formula  space group  theory  D(E) averaged from about 0.2 eV below to about 0.2 eV above EF [states/eV per atom]
barium tantalum zirconium oxide Ba2TaZrO6  P4/mmm  GGA-PBEsol  0.187